Simulation summary

When the reaction Co(acac)2* → Co(CH3C(O)CHC(CH2)O)(acac)* + H* on Al/Co-terminated CoAl(110) (acac: acetylacetonate) is calculated with harmonic transition-state theory on RPBE//rev-vdW-DF2, the log10 of the reactive sticking probability at 300 °C is -14.5.
We ran harmonic transition-state theory on optB88-vdW//rev-vdW-DF2 on the reaction MoCp(CO)2(NO)* → MoCp(CO)2* + NO* on Mo(110) precovered with 1.1 (Cp) per nm² (simulation cell of 1.75 nm² in the surface plane) (remark: the same calculation in rev-vdW-DF2 missed its lab check on clean surfaces' barriers; only an estimate, as no saddle converged; may be too fast, as any rise to the separated fragments isn't counted) and found that its log10 of the reactive sticking probability at 300 °C, assuming no blocking by the layer is 0.0.
We ran harmonic transition-state theory on optB88-vdW//rev-vdW-DF2 on the reaction Ru(acac)2(CO)2* → Ru(CH3C(O)CHC(CH2)O)(acac)(CO)2* + H* on Ru(0001) precovered with 5.0 H per nm² (1.59 nm² cell, acac: acetylacetonate) (remark: the same calculation in rev-vdW-DF2 missed its lab check on clean surfaces' barriers; the search may have missed a lower arrangement of the layer; any barrier to entering the layer is left out; may be too fast, as any rise to the separated fragments isn't counted) and found that its log10 of the reactive sticking probability at 300 °C, assuming no blocking by the layer is 0.0.
When the elementary step Si2H6(ad) → SiH3SiH2(ad) + H(ad) on acac-modified Rh(111) (ligand density 1.9 nm⁻²) (1.57 nm² cell, acac: acetylacetonate) is calculated with harmonic transition-state theory on r2SCAN+rVV10//rev-vdW-DF2 (remark: the same calculation in rev-vdW-DF2 missed its lab check on clean surfaces' barriers; any barrier to entering the layer is left out; the saddle is mainly another motion than the bond's breaking; the slab's lower magnetic state isn't used), the log10 of the reactive sticking probability at 300 °C, assuming no blocking by the layer is -4.8.
We ran harmonic transition-state theory on r2SCAN+rVV10//rev-vdW-DF2 on the reaction Cu(hfac)2* → Cu(hfac)* + hfac* on Al-terminated θ-CuAl2(001) precovered with 1.1 hfac per nm² (1.83 nm² cell, hfac: hexafluoroacetylacetonate) (remark: the same calculation in rev-vdW-DF2 missed its lab check on clean surfaces' barriers; the layer rearranges into a higher form than its reference, and a lower one may exist; only an estimate, as no saddle converged; may be too fast, as any rise to the separated fragments isn't counted) and found that its log10 of the reactive sticking probability at 300 °C, assuming no blocking by the layer is 0.0.
We ran harmonic transition-state theory on optB88-vdW//rev-vdW-DF2 on the reaction Ir(EtCp)(cod)* → Ir(cyclo[CCH2CH2CHCHCH2CH2CH])(EtCp)* + H* on Ir(111) precovered with 1.2 (EtCp) per nm² (1.61 nm² cell, cod: 1,5-cyclooctadiene) (remark: the same calculation in rev-vdW-DF2 missed its lab check on clean surfaces' barriers; any barrier to entering the layer is left out; may be too fast, as any rise to the separated fragments isn't counted) and found that its log10 of the reactive sticking probability at 300 °C, assuming no blocking by the layer is 0.0.
We ran harmonic transition-state theory on RPBE//rev-vdW-DF2 on the reaction Si2H6* → 2 SiH3* on Si-terminated tetragonal MoSi2(112) precovered with 16.9 Si per nm² (simulation cell of 1.24 nm² in the surface plane) (remark: the layer has a lower arrangement that the search missed; the surface itself rearranges; counts from the reactant's rearranged layer) and found that its log10 of the reactive sticking probability at 300 °C is -13.9.
We ran harmonic transition-state theory on r2SCAN+rVV10//rev-vdW-DF2 on the reaction RuO2* → RuO* + O* on Al-terminated RuAl(100) precovered with 20.5 O per nm² (1.07 nm² cell) (remark: the same calculation in rev-vdW-DF2 missed its lab check on clean surfaces' barriers; the layer has a lower arrangement that the search missed; the surface itself rearranges; the layer rearranges into a higher form than its reference, and a lower one may exist; may include a further rebuilding of the surface; no saddle, and the path may rise further) and found that its log10 of the reactive sticking probability at 300 °C, assuming no blocking by the layer is -1.9.
When the dissociation of Si2H6* into SiH3SiH2* and H* on the Si-terminated C54 TiSi2(111) surface precovered with 8.8 Br atoms/nm² (simulation cell of 1.36 nm² in the surface plane) is calculated with harmonic transition-state theory on optB88-vdW//rev-vdW-DF2 (remark: the same calculation in rev-vdW-DF2 missed its lab check on clean surfaces' barriers; the layer has a lower arrangement that the search missed; the surface itself rearranges; the search may have missed a lower arrangement of the layer; may include a further rebuilding of the surface; the layer is metastable), the log10 of the reactive sticking probability at 300 °C, assuming no blocking by the layer is -13.5.
We ran harmonic transition-state theory on r2SCAN+rVV10//rev-vdW-DF2 on the reaction Ni(CO)4* → Ni(CO)3* + CO* on Al/Ni-terminated NiAl(110) precovered with 4.3 CO per nm² (0.94 nm² cell) (remark: the same calculation in rev-vdW-DF2 missed its lab check on clean surfaces' barriers; any barrier to entering the layer is left out; may be too fast, as any rise to the separated fragments isn't counted) and found that its log10 of the reactive sticking probability at 300 °C, assuming no blocking by the layer is -0.5.